r2SCAN gives Sc2Cu2Al in P4/mbm a field gradient Vzz (Sc) of 1.87 ×10²¹ V/m², a field gradient's asymmetry (Sc) of 0.90, a quadrupole coupling size (Sc) of 9.97 MHz, a highest NQR line (Sc) of 1.95 MHz, a field gradient Vzz (Cu) of 4.04 ×10²¹ V/m² and a field gradient's asymmetry (Cu) of 0.60.